Simulation summary

## 75SiO$_2$–25La$_2$O$_3$ glass (mol%)
HSE06 results
remark: a learned potential made the glass
theoretical gap with tail states: 5.88 eV

## amorphous Si72Al28 oxynitride with 33% N
r²SCAN results
remark: a learned potential made the glass
theoretical gap with tail states: 3.59 eV

## 68.4SiO$_2$–19.7Al$_2$O$_3$–11.8Y$_2$O$_3$ glass (mol%)
HSE06 results
remark: a learned potential made the glass
theoretical gap with tail states: 5.77 eV

## 74.2SiO$_2$–18.9Ta$_2$O$_5$–6.9La$_2$O$_3$ glass (mol%)
HSE06 results
remark: a learned potential made the glass
theoretical gap with tail states: 5.08 eV

## Al$_{0.51}$Si$_{0.49}$O$_{1.004}$N$_{0.494}$ glass
HSE06 results
remark: a learned potential made the glass
theoretical gap with tail states: 4.57 eV

## Si$_{0.52}$Sc$_{0.23}$Al$_{0.15}$La$_{0.1}$O$_{1.258}$N$_{0.334}$ glass
HSE06 results
remark: a learned potential made the glass
theoretical gap with tail states: 4.62 eV

## 58.2SiO$_2$–27.7La$_2$O$_3$–14.2Al$_2$O$_3$ glass (mol%)
HSE06 results
remark: a learned potential made the glass
theoretical gap with tail states: 5.66 eV

## Al$_{0.55}$Si$_{0.36}$La$_{0.09}$O$_{0.875}$N$_{0.536}$ glass
HSE06 results
remark: a learned potential made the glass
theoretical gap with tail states: 4.08 eV

## 72.6SiO$_2$–14.6Ta$_2$O$_5$–12.7Al$_2$O$_3$ glass (mol%)
r²SCAN results
remark: a learned potential made the glass
theoretical gap with tail states: 3.78 eV

## 69.3SiO$_2$–30.7Al$_2$O$_3$ glass (mol%)
HSE06 results
remark: a learned potential made the glass
theoretical gap with tail states: 5.74 eV

## amorphous Al54Si41Sc5 oxide
HSE06 results
remark: a learned potential made the glass
theoretical gap with tail states: 5.18 eV

## 37.9Al$_2$O$_3$–62.1SiO$_2$ glass (mol%)
HSE06 results
remark: a learned potential made the glass
theoretical gap with tail states: 5.44 eV

## 45.2SiO$_2$–19Al$_2$O$_3$–35.7MgO glass (mol%)
HSE06 results
remark: a learned potential made the glass
theoretical gap with tail states: 5.34 eV

## amorphous Al49Si33Ta18 oxide
HSE06 results
remark: a learned potential made the glass
theoretical gap with tail states: 5.03 eV

## 44.7SiO$_2$–31.1MgO–14.9Y$_2$O$_3$–9.3La$_2$O$_3$ glass (mol%)
HSE06 results
remark: a learned potential made the glass
theoretical gap with tail states: 5.52 eV

## 73.4SiO$_2$–16.5La$_2$O$_3$–10.1Al$_2$O$_3$ glass (mol%)
HSE06 results
remark: a learned potential made the glass
theoretical gap with tail states: 5.88 eV

## 30.6Al$_2$O$_3$–30.6La$_2$O$_3$–38.7SiO$_2$ glass (mol%)
r²SCAN results
remark: a learned potential made the glass
theoretical gap with tail states: 4.29 eV

## 54MgO–37SiO$_2$–9TiO$_2$ glass (mol%)
HSE06 results
remark: a learned potential made the glass
theoretical gap with tail states: 4.92 eV

## 86.4SiO$_2$–13.6La$_2$O$_3$ glass (mol%)
HSE06 results
remark: a learned potential made the glass
theoretical gap with tail states: 6.03 eV

## amorphous Si94La6 oxide
HSE06 results
remark: a learned potential made the glass
theoretical gap with tail states: 6.17 eV

## amorphous Si39Al30La19Ta12 oxynitride with 20% N
HSE06 results
remark: a learned potential made the glass
theoretical gap with tail states: 4.41 eV

## 54SiO$_2$–46MgO glass (mol%)
r²SCAN results
remark: a learned potential made the glass
theoretical gap with tail states: 4.45 eV

## 97.4SiO$_2$–2.6Al$_2$O$_3$ glass (mol%)
HSE06 results
remark: a learned potential made the glass
theoretical gap with tail states: 6.45 eV

## amorphous Si39Sr39Mg22 oxide
HSE06 results
remark: a learned potential made the glass
theoretical gap with tail states: 5.24 eV

## 33.3La$_2$O$_3$–66.7SiO$_2$ glass (mol%)
HSE06 results
remark: a learned potential made the glass
theoretical gap with tail states: 5.65 eV

## amorphous Al55La31Si14 oxide
HSE06 results
remark: a learned potential made the glass
theoretical gap with tail states: 5.56 eV

## amorphous Al₀.₅Si₀.₃₈La₀.₁₂O₁.₄N₀.₁₉
r²SCAN results
remark: a learned potential made the glass
theoretical gap with tail states: 3.51 eV

## Si$_{0.61}$La$_{0.23}$Al$_{0.16}$O$_{1.099}$N$_{0.471}$ glass
HSE06 results
remark: a learned potential made the glass
theoretical gap with tail states: 4.31 eV

## amorphous Si57La36Ti7 oxide
HSE06 results
remark: a learned potential made the glass
theoretical gap with tail states: 4.86 eV

## Si$_{0.78}$Ta$_{0.22}$O$_{1.457}$N$_{0.435}$ glass
HSE06 results
remark: a learned potential made the glass
theoretical gap with tail states: 3.43 eV

## 78SiO$_2$–22MgO glass (mol%)
HSE06 results
remark: a learned potential made the glass
theoretical gap with tail states: 5.57 eV

## Mg$_{0.52}$Si$_{0.38}$Ta$_{0.1}$O$_{0.765}$N$_{0.51}$ glass
HSE06 results
remark: a learned potential made the glass
theoretical gap with tail states: 3.78 eV